| Compound | Symmetry | Method | Remark | Result |
|---|---|---|---|---|
| Al1 Hf1 Os1 Sc1 | F-43m, no. 216 | r2SCAN | - | net moment 0.00 μB/atom |
| InGaAs2(001)/Pd interface | - | r2SCAN with HSE06 band edges | this method failed a lab check: a barrier's change between two contacts on one III–V crystal; this method failed a lab check: a barrier's change between two nitrides or other such compounds on Si or Ge | electron barrier -0.0347 eV; hole barrier 0.554 eV |